Within rev-vdW-DF2, the reaction 2 MoOF4(g) + 2 NH3(g) → Mo(s) + MoO2F2(g) + N2(g) + 6 HF(g) (remark: this method missed its lab check, putting depositions too far uphill) is found to have a reaction energy (electronic) of 3.77 eV, a Gibbs reaction energy at 200 °C, all gases at 1 bar each of 0.90 eV, a Gibbs reaction energy at 300 °C, all gases at 1 bar each of 0.35 eV and a Gibbs reaction energy at 400 °C, all gases at 1 bar each of -0.20 eV.